Simulation summary

K2CuO2 (space group Immm) was studied in r2SCAN+U, where its volume per atom equals 15.2 Å³/atom.

orthorhombic CrPd₂ (space group Immm) was studied in DFT (r2SCAN), where its volume per atom equals 14.7 Å³/atom.

cubic W₃Ge (space group Pm3̄n) was studied in DFT (r2SCAN), where its volume per atom equals 15.3 Å³/atom.

Within DFT (r2SCAN), rhombohedral La₇Y₂BiP₆S₂ (space group R3̄) is found to have a volume per atom of 27.1 Å³/atom.

CrMoF6 (space group R-3) was studied in r2SCAN+U, where its volume per atom equals 12.9 Å³/atom.

trigonal ordered Cd₀.₅Zn₀.₅WN₂ (space group P3m1) was studied in r2SCAN+rVV10, where its volume per atom equals 11.2 Å³/atom.

Within r2SCANh, rhombohedral Li₂CaSn₂Te₄ (space group R3m) is found to have a volume per atom of 29.5 Å³/atom.

Within r2SCAN+rVV10, trigonal MoSiP₂S (space group P3m1) is found to have a volume per atom of 18.3 Å³/atom.